α-O7P2Sr2 by r2SCAN -> valence-band separation Ev1 − Ev2 0.00 eV
F6Ge2LiNa in C2/c, #15 by r2SCAN -> computed energy band gap 4.31 eV
CoCuO8S2 in P2_1/c, #14 by r2SCAN+U -> electron effective mass m* 10.00 mₑ
K2Na2Sb2F10·3H2O in Cmcm, #63 by r2SCAN -> K-site Vzz 0.44 ×10²¹ V/m², η of the EFG at K 0.53, magnitude of the K quadrupole coupling constant 0.645 MHz, highest-frequency K NQR line 0.337 MHz, Na-site Vzz -0.33 ×10²¹ V/m², η of the EFG at Na 0.93
Mg2Pd3Si in R-3m, #166 by r2SCAN -> DOS at EF 0.18 per eV per atom
Ce2CuTc3 in C2/m, #12 by r2SCAN -> mean net atomic charge of Ce from Bader analysis 1.12 e, mean net atomic charge of Tc from Bader analysis -0.57 e, mean net atomic charge of Cu from Bader analysis -0.53 e
Mg3Pd3Sn in Cmmm, #65 by r2SCAN -> mean net atomic charge of Mg from Bader analysis 1.55 e, mean net atomic charge of Pd from Bader analysis -1.53 e, mean net atomic charge of Sn from Bader analysis -0.05 e
As2BaPt2 in P2_1/m, #11 by r2SCAN -> unscreened Drude plasma frequency ħω_p 4.07 eV, lowest unscreened intraband plasma energy over electric-field directions 2.27 eV, lowest volume plasmon energy Ep 12.69 eV, negative of the ratio of the real to the imaginary part of the permittivity at 633 nm 0.21, solar absorptance of an opaque sample 46 %, T_lum (film thickness 10 nm) 42 %
Ca2GeIr4Si3 in P-4m2, #115 by r2SCAN -> unscreened Drude plasma frequency ħω_p 4.08 eV, lowest unscreened intraband plasma energy over electric-field directions 2.19 eV, lowest volume plasmon energy Ep 19.24 eV, negative of the ratio of the real to the imaginary part of the permittivity at 633 nm 0.26, solar absorptance of an opaque sample 41 %, T_lum (film thickness 10 nm) 32 %
CaMg5Ni2 in Immm by r2SCAN -> unscreened Drude plasma frequency ħω_p 5.19 eV, lowest unscreened intraband plasma energy over electric-field directions 4.95 eV, lowest volume plasmon energy Ep 10.66 eV, negative of the ratio of the real to the imaginary part of the permittivity at 633 nm 0.49, solar absorptance of an opaque sample 27 %, T_lum (film thickness 10 nm) 24 %
Al3CaLaO7 in P2_1, #4 by r2SCAN -> per-atom electron population of the occupied O(2p) states 5.2, occupied O 2p band center relative to the valence band maximum -1.77 eV
FeKO3Rb in P-1, #2 by r2SCAN+U -> hole effective mass along [100] 2.6 mₑ
Ga2NiRh4Sc in P4/mmm, #123 by r2SCAN -> Sc-site Vzz 0.03 ×10²¹ V/m², Ni-site Vzz 7.94 ×10²¹ V/m², η of the EFG at Ni 0.00, magnitude of the Ni quadrupole coupling constant 31.1 MHz, highest-frequency Ni NQR line 15.6 MHz, Rh-site Vzz 0.98 ×10²¹ V/m²
BiO2 in P42/mnm by r2SCAN -> Bi-site Vzz 18.7 ×10²¹ V/m², η of the EFG at Bi 0.25, magnitude of the Bi quadrupole coupling constant 191 MHz, highest-frequency Bi NQR line 31.7 MHz, O-site Vzz -11.4 ×10²¹ V/m², η of the EFG at O 0.00
Ba3MgGe2 in Ibam by r2SCAN -> volume 35.2 Å³/atom
HgSSn in P3m1, #156 by r2SCAN+rVV10 -> elastic shear modulus 5.5 GPa, modulus of elasticity 15.2 GPa, Poisson's ratio 0.38, volumetric mass density 6.76 g/cc, incompressibility K 18.7 GPa, universal anisotropy 7.5
AgBaRhSn2 in I-4m2, #119 by r2SCAN -> avg. Bader vol. (Ba) 27.4 Å3, avg. Bader vol. (Rh) 24.7 Å3, avg. Bader vol. (Ag) 22.6 Å3, avg. Bader vol. (Sn) 26.8 Å3
MoN3Sr in P1, #1 by r2SCAN shifted to the HSE06 gap -> principal refractive index at 589 nm (axis inclined 47° to c) 3.01, refractive index n at 29° from [010] (λ = 589 nm) 2.83, 589 nm refractive index along an indicatrix axis inclined at 13° to a 3.49
PbBrCl5 in C2/c by r2SCAN+rVV10 -> avg. Bader vol. (Pb) 20.3 Å3, avg. Bader vol. (Br) 33.8 Å3, avg. Bader vol. (Cl) 33.3 Å3
BiErGeO5 in Pbca, #61 by HSE06 (remark: 4f levels left out) -> computed energy band gap 4.81 eV
C4HBr2NO2 in P2_1/c, #14 by r2SCAN+rVV10 shifted to the HSE06 gap -> principal refractive index at 589 nm (axis inclined 34° to c) 1.57, real part of the refractive index for E ∥ b at 589 nm 2.13, 589 nm refractive index along an indicatrix axis inclined at 42° to a 2.15
NOSn2Y6 in Fm-3m, #225 by r2SCAN -> interband ε2 at 0.5 eV 10, interband ε2 at 0.75 eV 15, interband ε2 at 1 eV 25, interband ε2 at 1.25 eV 26, interband ε2 at 1.5 eV 19, interband ε2 at 2 eV 4.8
Ba2Se5Te2 in Imma, #74 by r2SCAN+rVV10 -> per-atom electron population of the occupied Ba(5p) states 6.0, Ba 5p-band center vs. EF (occupied states) -13.56 eV, per-atom electron population of the occupied Te(5s) states 1.9, Te 5s-band center vs. EF (occupied states) -11.82 eV, per-atom electron population of the occupied Te(5p) states 3.6, per-atom electron population of the occupied Se(4p) states 4.8
BrClCs2F8 in Immm, #71 by r2SCAN -> mean net atomic charge of Cs from Bader analysis 0.95 e, mean net atomic charge of Br from Bader analysis 1.52 e, mean net atomic charge of Cl from Bader analysis 1.21 e, mean net atomic charge of F from Bader analysis -0.58 e
Ga2O6Se in P4_2/mnm, #136 by r2SCAN -> per-atom electron population of the occupied Ga(4s) states 0.5, occupied Ga 4s band center relative to the valence band maximum -6.81 eV, per-atom electron population of the occupied Ga(4p) states 0.7, occupied Ga 4p band center relative to the valence band maximum -4.78 eV, per-atom electron population of the occupied Se(4p) states 1.5, occupied Se 4p band center relative to the valence band maximum -7.11 eV
Cl5CuMgTl2 in Cmc2_1, #36 by r2SCAN+rVV10 -> formation energy per atom -1.41 eV per atom
SrV3O7 in Pnma by r2SCAN+U -> elastic stiffness C44 31.4 GPa, elastic stiffness C55 14.5 GPa, elastic stiffness C66 42.9 GPa
AuCu4 in Immm, #71 by r2SCAN -> DOS at EF 0.28 per eV per atom
C38H12F10N4 in P-1, #2 by r2SCAN+rVV10 -> computed energy band gap 1.52 eV
InMg2N4Ta in I-42m, #121 by r2SCAN -> mean net atomic charge of Mg from Bader analysis 1.70 e, mean net atomic charge of In from Bader analysis 1.52 e, mean net atomic charge of Ta from Bader analysis 2.46 e, mean net atomic charge of N from Bader analysis -1.85 e
AgPd6Zn in C2/m, #12 by r2SCAN -> maximum ρλ over the transport axes 17.3 ×10⁻¹⁶ Ω m²
Ba2Pd6SbSn in C2/m, #12 by r2SCAN -> interband ε2 at 3 eV 8.9, interband ε2 at 5 eV 4.4